DFT results

1. AlH(CH<sub>3</sub>)<sub>2</sub>Br* on Al-terminated Al<sub>3</sub>Ta(110): optB88-vdW//rev-vdW-DF2 (remark: the same calculation in rev-vdW-DF2 missed its lab check) E<sub>f</sub> (vs. Al(s), HBr(g), CH<sub>4</sub>(g), H<sub>2</sub>(g)) -1.72 eV
2. In-Ga-Zn oxide (amorphous, 1:3:6 metal atomic ratio), O atom (bonded to 4 Zn; 2.79 Å from the defect) at interstitial H (charge -1; as H on metal; nearest metals Zn at 1.6 Å, Zn at 1.7 Å, Zn at 2.7 Å, Zn at 3.0 Å and Zn at 3.0 Å): HSE06 on r²SCAN geometries (remark: such values missed their lab check; a learned potential made the glass; usually not the lowest form at this charge) ¹⁷O NMR quadrupolar coupling parameter C_Q -2.46 MHz